DFT results

According to HSE06 (partly with r2SCAN force constants) + T-matrix and Boltzmann transport, tungsten on the indium site (W_{In}) in rhombohedral ZnInGaO4 (R3m) (ordered cell, 1 × 10²⁰ defects per cm³, each with charge +2 and 1 unpaired spin, no phonon scattering by free carriers) (remark: the same calculation in r2SCAN missed its lab check on dopants that give free carriers; the defect's scattering is probably a little low; leaves out scattering by the defect's spin or reorientation; the change in the bonds probably reaches beyond the atoms calculated; the real, disordered material conducts heat much less well) has an average defect scattering rate of 0.5 THz phonons from the force-constant difference alone of 0.025 ns⁻¹, an average defect scattering rate of 1 THz phonons from the force-constant difference alone of 0.40 ns⁻¹, an average defect scattering rate of 1.5 THz phonons from the force-constant difference alone of 2.7 ns⁻¹, an average defect scattering rate of 2 THz phonons from the force-constant difference alone of 21 ns⁻¹, an average defect scattering rate of 3 THz phonons from the force-constant difference alone of 60 ns⁻¹ and an average defect scattering rate of 4 THz phonons from the force-constant difference alone of 95 ns⁻¹. According to ωB97M-V/C-PCM//B3LYP-D4, HF/H3O⁺-mediated cleavage of the Ge–N bond in aqueous solution (oxidised germanium nitride surface modelled as a GeF3-NH2 cluster) (associative mechanism, not the lowest pathway located, 3 additional explicit waters, preformed etchant complex at 1 mol/L) (remark: this method missed its lab check; rough, as a constrained structure stands in for a saddle) has a ΔG‡ at 25 °C (maximum rise in G from the reactants or any prior minimum) of 108.3 kJ/mol.